Calculated properties

We ran rev-vdW-DF2 on H(ads) on Rh(111) predosed with B to 23.8 atoms per nm² (slab area 1.01 × 10⁻¹⁴ cm² per cell) (remark: the surface itself rearranges; the layer rearranges into a lower form than its reference; the layer has a lower arrangement that the search missed) and found that its shortest H–B bond length between adsorbate and surface is 1.21 Å. When H(ads) on Ir(111) predosed with B to 23.3 atoms per nm² (slab area 1.03 × 10⁻¹⁴ cm² per cell) is calculated with rev-vdW-DF2 (remark: the search may have missed a lower arrangement of the layer), the shortest H–B bond length between adsorbate and surface is 1.20 Å.